First-principles data

We ran PBEsol on an O5 Ta2(010) slab (Pmmn, no. 59) (d_slab = 13.1 Å) and found that its conduction band minimum below the vacuum level is 4.9 eV. In the lab, O5 Ta2 (phase not stated) shows an electron affinity of 3.3 eV.